Calculated properties

According to r2SCAN, Hf5Fe [C2/m, #12] (remark: doubtful: it includes the strain energy of another functional's geometry) has a heat of formation of 0.0 eV atom⁻¹.